We ran harmonic transition-state theory on optB88-vdW//rev-vdW-DF2 on *CH3N(CH2)CH2CH2N(CH3)CH3 → *CH3N(CH2)CH2CHN(CH3)CH3 + *H on the Co/Si-terminated CoSi(100) facet (remark: the same calculation in rev-vdW-DF2 missed its lab check on barriers) and found that its log10 of the forward rate constant in s⁻¹ (200 °C) is 4.3, its log10 of the forward rate constant in s⁻¹ (300 °C) is 6.2, its log10 of the forward rate constant in s⁻¹ (400 °C) is 7.6 and its log10 of the backward rate constant in s⁻¹ (300 °C, per site at unit coverages) is 7.0.